α-cristobalite SiO2(101) with 4.9 single silanols per nm², Zr atom (in C9H17N2O3Zr; bonded to 2 N and 5 C, and to O of the surface) of the adsorbed product of the step O-Zr(C5H5)(NMe2)2* + O3 → O-Zr(C5H5)(NMe2)(NMeCH2-OOOH)* (earlier: ZrCp(NMe2)3 binds at O-H and loses NMe2 as HNMe2), coverage 0.61 per nm² / PBEsol ΔSCF on r²SCAN+rVV10 geometries (remark: not checked against measurements; the product may have lower forms; less sure for a transition metal in a compound) / core-level Zr 3d5/2 binding-energy shift (relative to Zr bonded to 3 N and 5 C in gaseous ZrCp(NMe2)3): 1.31 eV
hydroxylated monoclinic ZrO2(-111), with 4.5 bridging OH per nm², surface Zr atom (bonded to 6 O; 1.3 Å below the adsorbate-free surface's top heavy atom) beside the adsorbed product of the step OH* + aniline → NHPh* + H2O, coverage 0.75 per nm² / r²SCAN ΔSCF on r²SCAN+rVV10 geometries (remark: its lab check passed, but had no case like this; the product may have lower forms; less sure for a transition metal in a compound) / core-level Zr 3d5/2 binding-energy shift (relative to the substrate's own line): 0.37 eV / initial-state part of the Zr 3d5/2 shift (relative to the substrate's own line): 0.30 eV / final-state (screening) part of the Zr 3d5/2 shift (relative to the substrate's own line): 0.07 eV